| formula | symmetry | method | remark | result |
|---|---|---|---|---|
| LaCuF6 | R-3 | HSE06 | - | calculated least direct gap 4.27 eV |
| Nd2Zn5Sn | Cmcm | r2SCAN | 4f levels left out | calculated band gap 0.00 eV |
| LaRu3B2 | P6/mmm | r2SCAN | - | nearest neighbours (Ru–B) 2.21 Å; nearest neighbours (La–La) 3.02 Å |
| BiGaHfO5 | C2/c | r2SCAN | - | quadrupole coupling size (Ga) 13.6 MHz; highest NQR line (Ga) 6.83 MHz; field gradient Vzz (Hf) 18.5 ×10²¹ V/m²; field gradient's asymmetry (Hf) 0.47; quadrupole coupling size (Hf) 1505 MHz; highest NQR line (Hf) 315 MHz |